- Ba₃CuSb₂O₉ in Cc: r2SCAN+U number of electrons in occupied 5p states per Ba atom 5.9, centre of gravity of the occupied Ba 5p states with respect to the top of the valence band -10.72 eV, number of electrons in occupied 3d states per Cu atom 9.2, centre of gravity of the occupied Cu 3d states with respect to the top of the valence band -3.32 eV, number of electrons in occupied 5s states per Sb atom 0.7, centre of gravity of the occupied Sb 5s states with respect to the top of the valence band -8.26 eV
- intermetallic La₄Pd₅Au₂ in P2/m: r2SCAN ⟨q_Bader⟩(La) 1.56 e, ⟨q_Bader⟩(Pd) -0.85 e, ⟨q_Bader⟩(Au) -1.00 e
- CaGaTeO₆ in P-31c: r2SCAN ⟨q_Bader⟩(Ca) 1.68 e, ⟨q_Bader⟩(Ga) 2.01 e, ⟨q_Bader⟩(Te) 3.44 e, ⟨q_Bader⟩(O) -1.19 e
- scandium manganese aluminum carbide Sc₂MnAlC in P4/mmm: r2SCAN with spin–orbit coupling magnetic anisotropy constant K -0.35 MJ/m³, magnetocrystalline anisotropy energy -0.17 meV per magnetic atom
- intermetallic PtAgBi₆ in R-3: r2SCAN+rVV10 number of electrons in occupied 6p states per Bi atom 3.1, barycentre of the filled part of the Bi 6p band referenced to the Fermi energy -2.83 eV
- barium vanadium fluoride BaVF₅ in C2/c: r2SCAN+U energy above hull (E_hull) 62 meV/atom, density 3.73 g/cm^3
- NbMnRuSn in F-43m: r2SCAN total magnetic moment per atom 0.00 μ_B/atom
- strontium palladium silicide Sr₂PdSi₃ in P6/mmm: r2SCAN palladium electric field gradient (V_zz) 18.1 ×10²¹ V/m², Pd-site field-gradient asymmetry parameter 0.00, absolute value of eQV_zz/h at the palladium nucleus 288 MHz, highest Pd NQR frequency 86.4 MHz, silicon electric field gradient (V_zz) -2.13 ×10²¹ V/m², Si-site field-gradient asymmetry parameter 0.15
- strontium protactinium phosphide Sr₂PaP₃ in C2/m: r2SCAN+rVV10 ⟨q_Bader⟩(Sr) 1.43 e, ⟨q_Bader⟩(Pa) 2.02 e, ⟨q_Bader⟩(P) -1.63 e
- SbO2(OH) in Fdd2: r2SCAN calculated E_gap 2.16 eV
- intermetallic TiRhGa in P-62m: r2SCAN absolute value of eQV_zz/h at the gallium nucleus 33.4 MHz, highest Ga NQR frequency 16.7 MHz
- BaSnF4 in P4/nmm: r2SCAN with spin–orbit coupling valence-band spin splitting 0.00 meV, valence-band spin-splitting coefficient α 0.00 eV Å, spin-splitting energy ΔE (CB) 0.00 meV, coefficient α of the linear-in-k spin splitting in the conduction band 0.00 eV Å